Simulation summary

[evGW@r²SCAN] BiTeO3I (P2_1/c), neutral Te-on-I antisite defect, supercell size: 24 atoms: calculated ε(lowest unoccupied) − ε(highest occupied) = 2.033 eV
[hybrid DFT (HSE06)] alpha-As2Te3 (C2/m), Zr at the Te position (site 1 of 3), on 1 of 18 sublattice sites: calculated ε(lowest unoccupied) − ε(highest occupied) = 0.000 eV
[DFT (PBEsol)] Pb4S3Se (P-1): calculated ε(lowest unoccupied) − ε(highest occupied) = 0.172 eV
[DFT (r2SCAN)] CsMg4SbBi2 (P4/mmm), neutral Bi interstitial, 32-atom cell: calculated ε(lowest unoccupied) − ε(highest occupied) = 0.000 eV
[hybrid DFT (HSE06)] Ga5AlN4As2 (Cm), P at the N position (site 2 of 4), on 1 of 12 sublattice sites: calculated ε(lowest unoccupied) − ε(highest occupied) = 0.000 eV
[vdW-DF2] HfSnS4 (P3m1), La at the Hf position (site 1 of 2), on 1 of 6 sublattice sites: calculated ε(lowest unoccupied) − ε(highest occupied) = 0.000 eV
[hybrid DFT (HSE06)] Ga4N2PAs (Amm2), Sb at the As position, on 1 of 6 sublattice sites: calculated ε(lowest unoccupied) − ε(highest occupied) = 0.000 eV
[hybrid DFT (HSE06)] In5GaAs3Sb3 (Cm), neutral In vacancy (site 4 of 5), supercell size: 36 atoms: calculated ε(lowest unoccupied) − ε(highest occupied) = 0.000 eV
[DFT (PBEsol)] Ga3AlAsSb3 (P1), neutral Ga vacancy (site 1 of 3), supercell size: 32 atoms: calculated ε(lowest unoccupied) − ε(highest occupied) = 0.000 eV
[vdW-DF3-opt1] zinc-blende InAs (F-43m), Zr substituting for In, 1 in 27: calculated ε(lowest unoccupied) − ε(highest occupied) = 0.000 eV
[SOGGA] Al7As4Sb3 (Imm2), neutral Al-on-Sb antisite defect (site 2 of 2), supercell size: 28 atoms: calculated ε(lowest unoccupied) − ε(highest occupied) = 0.000 eV
[r²SCAN+SOC] In5Ga3As8 (R3), Cd substituting for Ga, 1 in 6: calculated ε(lowest unoccupied) − ε(highest occupied) = 0.000 eV
[optB88-vdW] Sn6SiO8 (I-4m2), Li at the Sn position, on 1 of 12 sublattice sites: calculated ε(lowest unoccupied) − ε(highest occupied) = 0.000 eV
[OFR2] WSi2O6 (C2/c), Fe at the W position, on 1 of 4 sublattice sites: calculated ε(lowest unoccupied) − ε(highest occupied) = 0.000 eV
[vdW-DF2] Cu2SiS3 (Fdd2), I substituting for S (site 3 of 3), 1 in 12: calculated ε(lowest unoccupied) − ε(highest occupied) = 0.057 eV
[rev-vdW-DF2] stannite Cu2HgSnSe4 (I-42m): calculated ε(lowest unoccupied) − ε(highest occupied) = 0.000 eV
[HISS] CdGa2SnO6 (C2/c), Bi at the Sn position, on 1 of 4 sublattice sites: calculated ε(lowest unoccupied) − ε(highest occupied) = 1.317 eV, total magnetization of the cell = 1 Bohr magnetons, largest on-site spin moment = 0.241 Bohr magnetons
[DFT-LDA] Si5C3 (I-42m), Sb at the Si position (4-fold site), 10% Sb doping: calculated ε(lowest unoccupied) − ε(highest occupied) = 0.000 eV
[r²SCAN+rVV10+SOC] Zr2SnS6 (P-3m1), neutral Sn-on-S antisite defect (site 2 of 3), supercell size: 36 atoms: calculated ε(lowest unoccupied) − ε(highest occupied) = 0.125 eV
[hybrid DFT (HSE06)] MgCu2SnSe4 (Pmn2_1), Zn at the Cu position, on 1 of 8 sublattice sites: calculated ε(lowest unoccupied) − ε(highest occupied) = 0.000 eV
[HISS] Sr3ZnPtO6 (R-3c), Cu at the Zn position, on 1 of 4 sublattice sites: calculated ε(lowest unoccupied) − ε(highest occupied) = 4.163 eV, total magnetization of the cell = 1 Bohr magnetons, largest on-site spin moment = 0.749 Bohr magnetons
[DFT (PBEsol)] Sc5In3N8 (P4mm), Pb at the In position (site 2 of 3), 16.7% Pb doping: calculated ε(lowest unoccupied) − ε(highest occupied) = 0.000 eV
[hybrid DFT (HSE06)] H4CuBO4Cl (P4/n): calculated ε(lowest unoccupied) − ε(highest occupied) = 3.564 eV, largest on-site spin moment = 0.808 Bohr magnetons
[RS-DDH] ilmenite NiTiO3 (R-3), Ba substituting for Ti, 1 in 8 (remark: not the ground state): calculated ε(lowest unoccupied) − ε(highest occupied) = 1.098 eV, total magnetization of the cell = 14 Bohr magnetons, largest on-site spin moment = 1.696 Bohr magnetons
[DFT-LDA] PtI3 (C2/c), Pd at the Pt position (6-fold site), on 1 of 8 sublattice sites: calculated ε(lowest unoccupied) − ε(highest occupied) = 0.053 eV
[hybrid DFT (HSE06)] BaSn2O3 (C2), neutral Sn interstitial, 36-atom cell: calculated ε(lowest unoccupied) − ε(highest occupied) = 0.781 eV
[AM05] Ga2Al4As3Sb3 (Pm), neutral Al-on-As antisite defect (site 1 of 3), supercell size: 24 atoms: calculated ε(lowest unoccupied) − ε(highest occupied) = 0.000 eV
[SG4] Pb4SnSe5 (R-3m): calculated ε(lowest unoccupied) − ε(highest occupied) = 0.055 eV
[hybrid DFT (HSE06)] Sn2GeSi5 (P3m1): calculated ε(lowest unoccupied) − ε(highest occupied) = 0.174 eV
[hybrid DFT (HSE06)] CuMoO4-III, Co at the Cu position, on 1 of 4 sublattice sites (remark: not the ground state): calculated ε(lowest unoccupied) − ε(highest occupied) = 2.135 eV, total magnetization of the cell = 6 Bohr magnetons, largest on-site spin moment = 2.647 Bohr magnetons
[DD-r²SCANH] CdZnSe2 (I-42d), Sb at the Se position, on 1 of 16 sublattice sites: calculated ε(lowest unoccupied) − ε(highest occupied) = 0.000 eV, largest on-site spin moment = 0.286 Bohr magnetons
[HISS] TiMnO4 (Cccm), neutral O vacancy (next to 1 Mn and 2 Ti), supercell size: 36 atoms: calculated ε(lowest unoccupied) − ε(highest occupied) = 2.249 eV, total magnetization of the cell = 18 Bohr magnetons, largest on-site spin moment = 3.360 Bohr magnetons